Within DFT (LDA), In4Zn2Ti5Zr (space group I4mm, #107) (remark: doubtful: it includes the strain energy of another functional's geometry) is found to have a ΔH_mix relative to Zr3ZnIn2 (P4/mmm) and Ti3ZnIn2 (P4/mmm) of 6.262 meV per atom.